Computed values

1. interstitial C at the Si-terminated CoSi2(111)/N-terminated WC-type TaN(0001) coincidence interface, one solute atom per 0.86 nm², matched at 7:12 surface cells, rotated by 10.9°, TaN strained by -2.2% and -2.2%: r²SCAN (remark: this method missed its lab check; an idealized interface, with no sites tried inside the TaN; a lower structure may exist; the clean interface may be only metastable; a lower, rearranged form isn't counted; the conductor would break within itself first; the fracture surfaces are metastable) Rice-Wang change in cleavage work per impurity atom (negative when embrittling), impurity left on the CoSi2 side of the cleaved interface 1.80 eV, W_sep(segregated) − W_sep(clean) per unit area, solute on the CoSi2 fracture surface 0.34 J/m2
2. amorphous phase of In-Ga-Zn-O with 3:1:2 cation stoichiometry, Zn atom (bonded to 5 O; 3.42 Å from the defect) at an O vacancy holding one H (charge -1; as H on metal; the missing O was bonded to 2 In and 1 Ga; nearest metals In at 2.0 Å, In at 2.3 Å, Ga at 2.4 Å, Ga at 3.0 Å and Zn at 3.5 Å): HSE06 on r²SCAN geometries (remark: such values missed their lab check; a learned potential made the glass; metals trap two of the electrons, and in HSE06 such forms are almost never as stable as charge +1) ⁶⁷Zn quadrupolar coupling constant C_Q 28.5 MHz
3. aqueous protolytic equilibrium [Ga(C5H7O2)(H2O)4]²⁺ ⇄ [Ga(C5H7O2)(OH)(H2O)3]⁺ + H⁺, ligand, in any protonation state: acetylacetonate: PBE0-D3(BJ)/SMD//B3LYP-D4 with no outer waters and a literature proton hydration energy (remark: the same calculation in ωB97M-V/SMD missed its lab check; the method's mean absolute error on like measurements is 4.1 log units) pKa value at 25 °C 1.0
4. methylated a-SiO2 slab modeling SiOCH, bearing 2.8 Si-CH3 groups and 1.4 OH groups per nm², tricarbonyl(1,3-cyclohexadiene)ruthenium adsorbed on a full inhibitor layer of butylphosphonic acid (bound by BuPO3H2 + OH* → PC4H10O3* + H2O; 0.7 per nm²), 1.45 nm² cell: ωB97M-V//r²SCAN+rVV10 (remark: not checked against measurements; one patch of a glass that a learned potential made; the slab may have a lower form) molecular adsorption energy (negative if bound) -0.75 eV
5. monoclinic HfO2, Ag interstitial, charge +3, atom: Hf with 7 O at 2.02 to 2.25 Å and 1 Ag at 2.63 Å, 2.6 Å from the defect: r²SCAN ΔSCF (remark: such values missed their lab check, which had only other elements; the frozen core may make Hf's shifts 10 to 20% too large) binding-energy shift of the Hf 4f photoemission peak from its position in the defect-free material 0.74 eV, Hf 4f initial-state CLS vs. defect-free bulk 0.80 eV, final-state contribution to the Hf 4f core-level shift relative to the perfect crystal -0.06 eV
6. hexagonal Pd2Si (space group P-62m), 0.2 at.% excess Si: r²SCAN + transition-state theory with r²SCAN vibrations (remark: this method missed its lab check on diffusion in compounds; a lower path may exist; the crystal distorts easily, so it may depend on the cell) Ea of the formula-unit net-transport diffusivity (not tracer) at 300 °C, ⊥ c 2.26 eV, basal-plane activation volume for net diffusive transport of whole formula units (not tracer diffusion) 1.09 atomic volumes
7. amorphous form of In2O3, In atom (neighbours O at 2.05, 2.14, 2.19, 2.20 and 2.54 Å; H at 1.86 Å; nearest metal In at 3.13 Å; 1.86 Å from the defect) at interstitial H (charge -1; as H on metal; nearest metals In at 1.9 Å, In at 1.9 Å, In at 2.7 Å, In at 2.7 Å and In at 3.4 Å): r²SCAN (remark: not checked against measurements; a learned potential made the glass; usually not the lowest form at this charge; includes a lasting rearrangement of the glass; without the cell's charged background, about 0.2 eV higher per unit of positive charge; with the core hole its sign may differ) initial-state In 1s binding energy relative to the average for indium in the defect-free film -0.25 eV, defect-induced initial-state shift in the In 1s binding energy of the same atom 0.00 eV
8. gas-phase dissociative ionization e⁻ + Mo(O)Me → MoO + CH3⁺ + 2 e⁻: ωB97M-V//ωB97X-D3(BJ) (remark: not checked against measurements) thermochemical threshold at 0 K 12.62 eV
9. interfacial B in the Rh(111)/N-TiN(111) coincidence interface (N-terminated TiN), one solute atom per 1.00 nm², matched at 16:13 surface cells, rotated by 13.9°, TiN strained by -0.4% and -0.4%: r²SCAN (remark: not checked against measurements; an idealized interface, with no sites tried inside the TiN) ΔE_seg for the lowest-energy segregation site, bulk Rh interstitial reference (negative = attractive) -0.16 eV
10. gaseous TiCl4(NH3), name: amminetetrachlorotitanium: ωB97M-V without VV10//ωB97X-D3(BJ) (remark: not checked against measurements) isotropic static electronic polarizability 16.2 Å^3
11. SiC (space group P63mc), Sb on Si's site at the stacking fault (4,1) on (0001), 4H polytype, Zhdanov numbers counted towards the Si face, charge +1: HSE06 on r²SCAN geometries (VASP) (remark: not checked against measurements; uncertain by about 0.005 eV from the potential step across the fault) segregation energy (on the site nearest the fault plane, negative if bound, from the bulk's hexagonal site, from the side of the polar fault on which the guest's energy is lower) 0.123 eV, segregation energy (on the lowest site near the fault, negative if bound, from the bulk's hexagonal site, from the side of the polar fault on which the guest's energy is lower) 0.020 eV
12. first TS in the Ga-As bond-breaking reaction of HF2⁻(aq) with the GaAs model cluster Ga(OH)2(H2O)-AsH2, 3 further explicit waters, etchant at 1 mol/L, a path on which the metal first binds the new group; at this point: Ga-F forms: ωB97M-V/SMD//B3LYP-D4 Ga-As Wiberg bond order (bond to the leaving group) 0.96, IAO net charge q(Ga) of the central atom 1.05 e, intrinsic atomic orbital (IAO) charge of the departing arsenic -0.12 e, Wiberg index for the partially formed Ga-F bond 0.13